Computed values

Q: What does rev-vdW-DF2 give for the band of the O-H stretch of OH bonded to Hf (one mode per cell) at the reacting site before the step OH* + EtSH → SEt* + H2O on hydroxylated m-HfO₂(-111) with 2.3 terminal and 2.3 bridging OH groups per nm² (simulation cell of 1.3 nm²) (remark: not checked against measurements)?
A: The infrared intensity (per cell, field normal to the surface) is 12 km/mol.

Task: estimate the r²SCAN result for an O atom (bonded to 2 In and 2 Zn at 1.97 to 2.25 Å) in amorphous 5:1:6 indium-gallium-zinc oxide (undefected host, quenched structure no. 1) (remark: such values missed their lab check; a learned potential made the glass).
Answer: quadrupole coupling C_Q of ¹⁷O -2.20 MHz and field-gradient asymmetry η 0.66